Within GGA-PBEsol, the (1 0 0) facet of orthorhombic PdSeS (#29) (5.8 Å slab) is found to have a surface energy γ of 0.40 J m-2.

A neutral Sb-on-Al antisite (next to 1 As and 3 Sb) in Ga3Al2AsSb4 (Cm) (30-atom cell) was studied in GGA-PBEsol, where its mean radial displacement of the defect's first coordination shell (positive outward) equals 0.272 Å and its largest displacement of a host atom equals 0.655 Å.

Within r2SCAN+D3(BJ)-ATM, tetragonal NbSiAs (#129) is found to have a formation energy per atom of -0.69 eV per atom.

Within GGA-PBEsol, Nb substituting for V in Ti2TaVSi4 (Pmm2) (1 in 4) is found to have an electronic density of states near the Fermi level (within about 0.4 eV) of 0.566 states/eV per atom.

Within SCAN, a H substitutional on N (HN) (next to 3 Hf and 3 Zr) in trigonal HfZr2CN2 (#156) (1 of 8 replaced) is found to have an electronic density of states near the Fermi level (within about 0.4 eV) of 0.278 states/eV per atom.

A freestanding sheet of monoclinic PbSnS2 (#11) (2-layer) was studied in LDA (VWN), where its theoretical energy band gap equals 1.07 eV. Experimentally, bulk PbSnS2 (Pnma) has an optical gap of 1.05 eV.

The (1 1 0) facet of tetragonal YScN2 (#123) (7.1 Å slab) was studied in DFT-LDA, where its electron affinity (EA) equals 3.42 eV.

A freestanding sheet of 3R-molybdenum diselenide (2-layer) was studied in HSE06@PBE (remark: doubtful), where its electron affinity (EA) equals 3.61 eV.

A freestanding sheet of alpha-platinum dioxide (#164) (thickness 1 layer) was studied in WC, where its E_vac − E_VBM equals 7.20 eV.

Within DFT-LDA, the (11-20) facet of hexagonal BaAgAs (#194) (4.5 Å slab) is found to have an electron affinity (EA) of 2.90 eV.

Within MACE-MPA-0 (machine-learned potential), rhombohedral Al4PAsSb2 (#160) (remark: without LO-TO splitting) is found to have a maximum zone-center phonon frequency (no LO-TO splitting) of 386 cm⁻¹.

Within DFT-LDA, a neutral Se vacancy in W2S3Se (P3m1) (24-atom cell, from the pure elements) (remark: doubtful: it includes the strain energy of another functional's geometry) is found to have a formation energy E_f of 2.90 eV.